Task: estimate the HSE06 result for triclinic BiGe7O15F (P1, no. 1).
Answer: computed minimum direct band gap 4.95 eV, ρ_calc 3.93 g cm⁻³ and energy relative to competing phases 71 meV/atom

Task: estimate the HSE06 result for cubic Sr3Lu2Si3O12 (Ia-3d, no. 230).
Answer: computed minimum direct band gap 5.22 eV